Computed values

At the HSE06 ΔSCF on r2SCAN geometries level, a Zn atom (neighbours O at 1.96, 1.96, 2.07 and 2.08 Å; nearest metal Ga at 2.92 Å; 3.93 Å from the defect) at an O vacancy (charge +2; the missing O was bonded to 3 Ga; nearest metals Ga at 1.5 Å, Ga at 2.0 Å, Ga at 2.8 Å, Ga at 3.0 Å and Ga at 3.4 Å) in non-crystalline Ga-Zn oxide of metal composition Ga:Zn = 5:1 (remark: not checked against measurements; a learned potential made the glass; without the cell's charged background, about 0.2 eV higher per unit of positive charge) shows a core-level Zn 2p binding-energy shift (relative to its element's mean in the defect-free film) of -0.26 eV.
According to transition-state theory on PBEsol with r2SCAN+rVV10's prefactor, an adsorbed Al monomer on Au(111) stretched biaxially by 1.5% (remark: not checked against measurements; the adatom is metastable, as it's lower once it enters or rearranges the surface; only a scale, as the barrier is under 3 kT) has a rate per path of hopping in the easiest direction (100 °C) of 3.9e+11 s⁻¹, a rate per path of hopping in the easiest direction (250 °C) of 8.1e+11 s⁻¹ and a rate per path of hopping in the easiest direction (400 °C) of 1.2e+12 s⁻¹.
According to LAK ΔSCF on r2SCAN geometries, an In atom (with a share of the trapped electrons; neighbours O at 2.18, 2.20, 2.23 and 2.27 Å; nearest metal Ga at 2.64 Å; 2.55 Å from the defect) at interstitial H (charge -1; as a hydroxyl; nearest metals In at 2.6 Å, In at 2.8 Å, In at 2.8 Å, In at 2.8 Å and Ga at 2.8 Å) in non-crystalline In-Ga oxide of metal composition In:Ga = 2:1 (remark: not checked against measurements; a learned potential made the glass; metals trap two of the electrons, and in HSE06 such forms are almost never as stable as charge +1; includes a lasting rearrangement of the glass; without the cell's charged background, about 0.2 eV higher per unit of positive charge) has a core-level In 3d binding-energy shift (relative to its element's mean in the defect-free film) of 0.11 eV.
According to TASK on r2SCAN geometries, In-doped GaSb (F-43m, 5.5×10²⁰ cm⁻³, 3.12% of Ga sites substituted) (periodic array of neutral dopants, at the undoped r2SCAN+rVV10 lattice, no spin-orbit coupling) (remark: not checked against measurements) has a dopant scattering potential for electrons (rms matrix element times cell volume, between states 0.89 Å⁻¹ apart and 0.14 eV from the band edge) of 56 eV Å³.
At the r2SCAN+rVV10 on rescaled r2SCAN geometries level, one O atom captured by the N monovacancy in orthorhombic MoN [Pnma, no. 62] (O next to 6 Mo and 3 N, including the vacancy's formation, O taken from H2O with release of H2, removed N referred to the pure element) (remark: not checked against measurements; the defect's cell may have distorted, which slightly raises its energy) shows a solution energy (without zero-point energy) of 1.11 eV and a solution energy (with zero-point energy from r2SCAN) of 0.87 eV.
According to r2SCAN on HSE06 geometries, nickel on a lattice site (Ni_C) in cubic C [Fd-3m, no. 227] (charge +1, spin 1/2, about C2v symmetry, nucleus: C with 4 C at 1.53 to 1.55 Å, 3.84 Å from the atom with the most spin, mean of 4 alike) (remark: in a test radical the isotropic part was over 25% off the all-electron value) has an isotropic ¹³C hyperfine coupling a of 13.2 MHz and an axial ¹³C hyperfine coupling b (A∥ = a + 2b) of 2.25 MHz.
At the hybrid DFT (HSE06) level, substitutional cobalt on the zirconium site (Co_Zr) in monoclinic O2Zr (charge -1, spin 2, about C1 symmetry, nucleus: O with 1 Co at 2.01 Å and 2 Zr at 2.03 to 2.04 Å, 2.01 Å from the atom with the most spin) shows an isotropic ¹⁷O hyperfine coupling a of -14.6 MHz, an axial ¹⁷O hyperfine coupling b (A∥ = a + 2b) of -5.90 MHz, a quadrupole coupling eQVzz/h of ¹⁷O of -1.97 MHz, a field-gradient asymmetry η of 0.71, a net spin on the atom (in its Voronoi cell) of 0.141 electrons and a net s spin on the atom (in its PAW sphere) of 0.008 electrons.
According to ωB97M-V/C-PCM//B3LYP-D4, the aqueous cleavage of the Si-N bond of Si(NHSiH3)2(NH2)-NH2 (a cluster model of silicon nitride) by water (helped by H3PO4) (3 further explicit waters, etchant at 1 mol/L, associative path) (remark: this method missed its lab check; another of the molecules may react from a side branch more easily; ωB97M-V's Si-N barriers are far below those from measured etch rates) has a Gibbs energy barrier at 25 °C (largest rise from the reactants or any minimum reached first) of 57.7 kJ/mol and a log10 of the Eyring rate per bond in s⁻¹ (25 °C, 1 mol/L of etchant) of 2.7.
According to r2SCAN ΔSCF on r2SCAN+rVV10 geometries, an O atom (in C8H19O3Ti; bonded to H and Ti, and to Ti of the surface; donating an H bond to O) of the adsorbed product of the step O-Ti(OtBu)3* + H2O → O-Ti(OH)(OtBu)2* + tBuOH (earlier: Ti(OtBu)4 binds at O-H and loses OtBu as tBuOH) on hydroxyl-covered anatase TiO2(001) with a terminal OH density of 4.7 × 10¹⁴ cm⁻² (coverage 0.78 per nm²) (remark: its lab check passed, but had no case like this; the real surface's full reconstruction is left out; the product may have lower forms) has a core-level O 1s binding energy (from the vacuum level of the adsorbate-free surface, calibrated to one measured line) of 536.91 eV, a core-level O 1s binding-energy shift (relative to the substrate's own line) of 1.26 eV, an initial-state part of the O 1s shift (relative to the substrate's own line) of 0.18 eV and a final-state (screening) part of the O 1s shift (relative to the substrate's own line) of 1.08 eV.
At the r2SCAN-D4//ωB97X-D3(BJ) level, the gas-phase dissociative electron attachment e⁻ + PMe2(SiMe3) → PMe2 + SiMe3⁻ (remark: not checked against measurements) shows a thermochemical threshold energy at 0 K of 2.14 eV.
According to HSE06-D3(BJ)//r2SCAN+rVV10, the reaction Cu(OiPr)* + Cl* + iPrOH(g) → Cu(OiPr)2* + HCl(g) at a top Cu atom (originally bonded to 4 Cl) on (001) facet of CuCl2 (1.67 nm² cell) (remark: not checked against measurements; a lower magnetic state may exist; a state may be metastable; its electronic state is in doubt) has a reaction energy of the ligand's uptake of 1.06 eV.
At the hybrid DFT (HSE06) level, Sn on Hf's site next to W on Hf's site in monoclinic HfO2 [P21/c] (charge 0, spin 1, about C1 symmetry, nucleus: Hf with 7 O at 2.05 to 2.24 Å, 3.56 Å from the atom with the most spin, mean of 2 alike) (remark: hardly checked against measurements for such a metal; the isotropic part lacks core polarization) shows a principal ¹⁷⁷Hf hyperfine value (smallest in size) of 4.46 MHz, a principal ¹⁷⁷Hf hyperfine value (middle in size) of 4.82 MHz and a principal ¹⁷⁷Hf hyperfine value (largest in size) of 5.32 MHz.
According to optB86b-vdW on r2SCAN geometries, Au on Mo's site in MoP [P-6m2] (remark: not checked against measurements) has a solution energy (against bulk Au and bulk Mo) of 3.51 eV.
At the HSE06 on r2SCAN geometries level, an O atom (bonded to 3 Zn; 3.10 Å from the defect) at an O vacancy (charge 0; the missing O was bonded to 1 Ga and 3 Zn; nearest metals Zn at 1.4 Å, Zn at 1.8 Å, Zn at 1.8 Å, Ga at 3.2 Å and Zn at 3.2 Å) in non-crystalline Ga-Zn oxide of metal composition Ga:Zn = 1:2 (remark: such values missed their lab check; a learned potential made the glass; includes a lasting rearrangement of the glass) shows a quadrupole coupling C_Q of ¹⁷O of 4.98 MHz.
According to DFT (PBEsol), ZB GaN containing 12.5% beryllium and 12.5% germanium (cation basis) (stress-free, one quasi-random Ga36Be6Ge6N48 cell) (remark: not checked against measurements) has an energy relative to the wurtzite phase of -15.7 meV per formula unit.
According to PBEsol ΔSCF on r2SCAN geometries, La on Zr's site next to a vacancy of O in ZrSiO4 [I41/amd] (charge -1, atom: Zr with 7 O at 2.09 to 2.28 Å, 2.3 Å from the defect) (remark: such values missed their lab check, which had only other elements) has a core-level Zr 3d binding-energy shift (relative to the perfect crystal) of -0.76 eV.
According to CCSD(T)//ωB97X-D3(BJ), the gas-phase reaction Sc(iPr)Cl2 + e⁻ → iPr⁺ + ScCl2 + 2 e⁻ (remark: not checked against measurements) has a thermochemical threshold energy at 0 K of 10.50 eV.
According to DFT (r2SCAN), Li-doped ZnSe (F-43m, 3.4×10²⁰ cm⁻³, 1.56% of Zn sites substituted) (periodic array of neutral dopants, at the undoped r2SCAN lattice, no spin-orbit coupling) (remark: the same calculation in HSE06 missed its lab check) has a rise of the absorption edge of 0.202 eV, an optical effective mass of the holes of 0.708 m_e and a unscreened plasma energy of 0.818 eV.
According to ωB97M-V/SMD//B3LYP-D4, the first intermediate in the aqueous cleavage of the Si-O bond of Si(NH2)3-OSiH3 (a cluster model of silicon oxynitride) by H2PO4⁻ (3 further explicit waters, etchant at 1 mol/L, associative path; at this point: adduct) has a Si-O Wiberg bond order (bond to the leaving group) of 0.67, an intrinsic atomic orbital charge on the central Si of 1.77 e and an intrinsic atomic orbital charge on the leaving O of -1.02 e.
According to DFT (r2SCAN), rhombohedral GeTe [R3m, no. 160] (polar rhombohedral structure, in compression along [2-1-10], other stresses relaxed) has a lowest phonon frequency (over a small supercell's wavevectors without the translations, negative if imaginary, at 12% compressive strain) of 0.35 THz.
At the HISS level, Nb replacing Hf near the interface of an amorphous HfO2 layer on amorphous SiO2 (0.2 Å into the amorphous HfO2 from interface 2, at a site bonded to 7 O) (remark: one site in one model; not converged with the cell's size; the same calculation in HSE06 missed its lab check) shows a transition level above valence band of amorphous HfO2 (0/-1) of 4.75 eV.
According to rev-vdW-DF2//r2SCAN+rVV10, the ligand transfer F* + AlCl(CH3)2 → Cl* + AlF(CH3)2, which hands Cl to a top In atom (originally bonded to 3 O and 3 F) on fluorinated bixbyite In2O3(111), with 3.4 F per nm² (1.78 nm² cell) (remark: r2SCAN+rVV10 missed its lab check on barriers; a higher saddle may lie on the way; a lower path may exist; a more strongly bound state lies off this path; the reagent may bind far more strongly at the surface's O; the saddle may be that of another motion) has an overall barrier (largest rise from any state to a later one, desorption included) of 1.79 eV.
According to r2SCAN on r2SCAN+rVV10 geometries, intact adsorbed SrCp2 on α-cristobalite SiO2(101) with 4.9 single silanols per nm² (coverage 0.61 per nm²) has a shift of the vacuum level by the adsorbate (relative to the adsorbate-free surface) of 0.50 eV.
At the DFT (r2SCAN) level, phosphorus in place of an nickel atom in amorphous Ni60Nb40 (mean over sites) (remark: not checked against measurements; a learned potential made the glass; some hops differ from the host atom's; only 2 sites gave a value; sites were chosen for an easy hop of the host's atom) shows a binding energy to a neighbouring Ni vacancy (positive if they attract) of 0.21 eV.
According to ωB97X-D3(BJ), the TS of the protolysis Al(C2H5)(OH)2(g) + H2O(g) → Al(OH)3(g) + C2H6(g) (singlet path) has a Al-C distance (breaking bond) of 2.10 Å, a Al-C Mayer bond order (breaking bond) of 0.68, a H-O distance (breaking bond) of 1.18 Å, a H-O Mayer bond order (breaking bond) of 0.53, a Al-O distance (forming bond) of 1.87 Å and a Al-O Mayer bond order (forming bond) of 0.66.
According to r2SCAN on HSE06 geometries, the lithium-tin pair (Li_Ga–Sn_Ga) in β-Ga2O3 (charge 0, spin 1/2, on the Ga site with 6 O at a mean 2.00 Å and the Ga site with 6 O at a mean 2.00 Å, about C1 symmetry, nucleus: O with 2 Ga at 1.90 to 2.05 Å and 1 Li at 2.15 Å, with the most spin) (remark: in a test radical the isotropic part was over 25% off the all-electron value) has an isotropic ¹⁷O hyperfine coupling a of -95.2 MHz and an axial ¹⁷O hyperfine coupling b (A∥ = a + 2b) of -118 MHz.
At the harmonic transition-state theory on optB88-vdW//rev-vdW-DF2 level, decomposition of adsorbed Hf(HF)(NH)F3 to adsorbed Hf(NH)F3 and adsorbed HF on Hf/N-terminated HfN(100) (remark: the same calculation in rev-vdW-DF2 missed its lab check on barriers; freeing the products takes more than this barrier; a reactant or product has no intact minimum) shows a log10 of the forward rate constant in s⁻¹ (200 °C) of 8.8, a log10 of the forward rate constant in s⁻¹ (300 °C) of 9.5 and a log10 of the forward rate constant in s⁻¹ (400 °C) of 10.1.
According to HSE06 on r2SCAN+rVV10 geometries, non-polar orthorhombic (Pbcn) HfO2 with Y on 6.25% of the cation sites and compensating vacancies on 1.56% of the O sites, with the dopants filling adjacent cation planes in turn, normal to the polar phase's c axis (stress-free, Hf30Y2O63 cell) (remark: not checked against measurements) has a highest filled level relative to the polar Pca21 phase's (aligned at the anions) of -0.36 eV and a lowest empty level relative to the polar Pca21 phase's (aligned at the anions) of 0.07 eV.
At the RPBE on r2SCAN+rVV10 geometries level, Zn/GaSe monolayer with one upper-face Se monovacancy (one Zn atom, no substrate) (remark: the same calculation in r2SCAN+rVV10 missed its lab check; may not be converged; a lower state that displaces an atom of the sheet isn't counted) shows a binding energy (at its deepest site, against the free atom, positive if bound) of -0.42 eV and an energy relative to an adatom on the pristine sheet (at its deepest site) of 0.31 eV.
At the r2SCAN with half a core hole level, an O atom (neighbours Zn at 1.98 Å (which has 4 O), In at 2.15 Å (5 O), In at 2.20 Å (5 O), In at 2.27 Å (6 O)) in amorphous phase of In-Ga-Zn-O with 2:1:3 cation stoichiometry (defect-free, quenched sample 5, 1 eV broadening, energy scale calibrated to ZnO's measured peak) (remark: such values missed their lab check; a learned potential made the glass) shows an onset of the O K-edge absorption (where the cross-section reaches 0.25 Mb) of 531.54 eV, a centroid of the O K-edge absorption (over 528 to 548 eV) of 538.59 eV, a peak energy of the O K-edge absorption (1st of 5 peaks) of 533.5 eV, a peak energy of the O K-edge absorption (2nd of 5 peaks) of 538.2 eV, a peak energy of the O K-edge absorption (3rd of 5 peaks) of 540.7 eV and a peak energy of the O K-edge absorption (4th of 5 peaks) of 543.4 eV.
At the RPBE on PBEsol geometries level, Ni on Ta's site at the 1/2⟨111⟩ 71° mixed dislocation in Ta [Im-3m] (Burgers vector 1/2⟨111⟩, line along ⟨111⟩, glide plane (110), one defect per 8.5 Å of line) (remark: the same calculation in r2SCAN missed its lab check) shows a binding energy to the dislocation (positive if they attract) of 0.92 eV.
At the r2SCAN ΔSCF level, the gallium-lanthanum pair (Ga_Hf–La_Zr) in ordered Hf0.5Zr0.5O2 [Pc, no. 7] (polar orthorhombic phase, Hf and Zr in alternate (001) planes, charge -2, atom: O with 1 Ga at 1.88 Å, 1 Zr at 2.05 Å and 1 La at 2.27 Å, 1.9 Å from the defect) (remark: such values missed their lab check) shows a core-level O 1s binding-energy shift (relative to the same site in the perfect crystal) of -0.62 eV, a core-level O 1s binding-energy shift (relative to the mean over O's sites in the perfect crystal) of -0.84 eV, an initial-state part of the O 1s shift (relative to the same site in the perfect crystal) of -0.62 eV and a final-state (screening) part of the O 1s shift (relative to the same site in the perfect crystal) of 0.00 eV.